The (110) surface of Zr4NO (I41md) (5.4 Å film) was studied in vdW-DF3-opt2 (remark: doubtful: it includes the strain energy of another functional's geometry), where its surface energy γ equals 2.4 J/m^2.
Within PBEsol, TaP (P21/m) is found to have an atomic volume of 15 Å^3/atom.
Within PET-OMat-S (machine-learned potential), a neutral Ga vacancy (site 2 of 5) in InGa5AlAs7 (R3m) (42-atom cell, from the pure elements) is found to have a ΔE$_{f}$ of 3.0 eV.
monoclinic Nb$_{4}$Ta$_{2}$CN$_{5}$ (C2/m, no. 12) was studied in PBEsol, where its incompressibility equals 344 GPa.
Within r2SCAN, a (11$\bar{2}$0)-oriented surface of rhombohedral In$_{4}$CdSb$_{4}$S (R3m, no. 160) (4.5 Å film) is found to have a CBM depth below vacuum of 3.6 eV.
Within r2SCAN+SOC, the neutral point defect Vac$_{\mathrm{Sc}}$ (site 1 of 7) in orthorhombic ordered Sc$_{7}$Hf$_{0.5}$Ti$_{0.5}$ (Amm2, no. 38) (32-atom cell) is found to have a density of states within about 0.4 eV of the Fermi energy of 1.527 states/eV per atom.
Within optB88-vdW, orthorhombic Mg$_{3}$PdAl intermetallic (Pmmn, no. 59) is found to have a density of states within about 0.4 eV of the Fermi energy of 0.368 states/eV per atom.
Within r2SCAN, a neutral Mg-on-Cu antisite (site 1 of 4) in Mg3YCu8 (P1) (36-atom cell, from the pure elements) is found to have a ΔE$_{f}$ of 0.7 eV.
Within r2SCAN, Se substituting for P (site 1 of 3) in Al2PSb (Cm) (11.1% Se) is found to have a cell parameter a of 13.62 angstrom, a b of 4.142 angstrom, a lattice parameter c of 11.62 angstrom, a mean distance between the dopant and its 4 nearest neighbours of 2.594 angstrom and a ΔV$_{atom}$/V$_{atom}$ of 0.481 %.
Within PBEsol, a (100)-oriented surface of orthorhombic barium indium arsenide (BaInAs) (Pnma, no. 62) (7.8 Å film) is found to have a WF of 3.4 eV.
Within vdW-DF-cx, a (10$\bar{1}$0)-oriented surface of hexagonal magnesium zinc aluminum germanide (Mg$_{3}$ZnAl$_{3}$Ge$_{2}$) (P$\bar{6}$2m, no. 189) (5.8 Å film) is found to have a WF of 4.3 eV.
Within LDA, the point defect In$_{\mathrm{Ge}}$ in orthorhombic germanium(IV) oxide (Pnma, no. 62) (1 in 8) is found to have a total spin moment per cell of 1 μ_B and a largest atomic spin magnetic moment of 0.155 μ_B.
tetragonal ordered Zn$_{2}$PBr$_{0.5}$Cl$_{0.5}$ (I$\bar{4}$, no. 82) was studied in PBEsol+D3(BJ), where its orientationally averaged effective hole mass (harmonic average) equals 0.709 mₑ and its energy relative to the composition-weighted average of Zn$_{2}$PBr and Zn$_{2}$PCl in their I$\bar{4}$2d forms equals 2.837 meV atom⁻¹.
The point defect Br$_{\mathrm{Te}}$ in orthorhombic AlAgSTe (I2$_{1}$2$_{1}$2$_{1}$, no. 24) (1 in 8) was studied in SCAN (remark: doubtful: it includes the strain energy of another functional's geometry), where its substitution energy equals 0.5 eV.
The neutral point defect Vac$_{\mathrm{Se}}$ (site 1 of 5) in rhombohedral Zn$_{6}$MgSe$_{5}$Te$_{2}$ (R3m, no. 160) (42-atom cell, from the pure elements) was studied in OFR2 (remark: doubtful: it includes the strain energy of another functional's geometry), where its ΔE$_{f}$ equals 3.8 eV.
orthorhombic BaY$_{3}$Ru intermetallic (Pmma, no. 51) was studied in BLYP, where its density of states within about 0.2 eV of the Fermi energy equals 0.937 states/eV per atom.
A (100)-oriented surface of tetragonal iridium nickel oxide (Ir$_{2}$NiO$_{6}$) (P4$_{2}$/mnm, no. 136) (4.4 Å film) was studied in PBEsol (remark: doubtful), where its WF equals 6.3 eV.
Within PBE0, the point defect Cl$_{\mathrm{Br}}$ in tetragonal cesium thallium titanium bromide (Cs$_{2}$TlTiBr$_{6}$) (I4/mmm, no. 139) (1 in 18) (remark: doubtful) is found to have a calculated largest energy gap near the Fermi level of 3.339 eV and a calculated E$_{gap}$ (HOMO-LUMO) of 3.339 eV.
Within r2SCAN, half-Heusler IrTiAs (F$\bar{4}$3m, no. 216) is found to have a cell parameter a of 5.901 angstrom, a mass density of 10.18 g cm⁻³, an average nearest-neighbor distance of 2.555 angstrom and a shortest interatomic distance d$_{min}$ of 2.555 angstrom.
Within HSE06, the (010) surface of NaAgN2O4 (Fdd2) (8.3 Å film) is found to have a calculated minimum direct band gap of 4.169 eV.
Within PBEsol, Mg4Zn3CdS8 (P1) is found to have an atomic volume of 22 Å^3/atom.
The (001) surface of MoCoGe (Pnma) (6.9 Å film) was studied in r2SCAN, where its surface energy γ equals 2.4 J/m^2.
monoclinic ordered HfTe$_{0.75}$Se$_{0.25}$ (C2, no. 5) was studied in PBEsol, where its energy relative to the composition-weighted average of HfSe and HfTe in their I41md forms equals 37.84 meV atom⁻¹.
trigonal Ba$_{2}$Rh intermetallic (P$\bar{3}$m1, no. 164) was studied in PET-OMAD-S (machine-learned potential), where its isotropic shear modulus μ (Hill approximation) equals 18.03 GPa, its VRH-averaged elastic modulus E equals 39.80 GPa, its elastic constant C$_{11}$ equals 33.76 GPa, its elastic constant C$_{12}$ equals 9.02 GPa, its elastic constant C$_{13}$ equals -3.99 GPa and its elastic constant C$_{33}$ equals 88.28 GPa.